PBEsol+D3(BJ) gives Al₂GaIn₃N₆ in No. 157 a mean electron mass of 0.13 m_e.
PBE predicts that CdO₃Zr in No. 155 has a mean electron mass of 0.37 m_e.
r2SCAN+rVV10 predicts that BiSbSTe2 in Cm has a mean electron mass of 0.17 m_e.
PBEsol gives GeN₈SiSn₄ in No. 6 a mean electron mass of 0.17 m_e.
PBE+D3(BJ) gives BiCl₁₆Nb₂Sb in No. 5 a mean electron mass of 2.34 m_e.
PBE gives AgBiCrMoO₈ in No. 82 a mean electron mass of 1.75 m_e.
PBEsol gives MgO₃Si in No. 12 a mean electron mass of 0.39 m_e.
PBE gives Al₆As₃PSb₂ in No. 8 (remark: doubtful) a mean electron mass of 0.32 m_e.
PBE gives Ba₃O₉TiZr₂ in No. 164 a mean electron mass of 0.66 m_e.
LDA predicts that a two-dimensional (2D) nanosheet of Ge₅S₃Se₅Sn₃ in No. 6 (2L) has a mean electron mass of 0.24 m_e.
LDA predicts that ordered Sn₀.₅Ge₀.₅S₂ in No. 10 has a mean electron mass of 0.49 m_e.
PBE+rVV10L gives HfSSe in P21/m a mean electron mass of 0.74 m_e.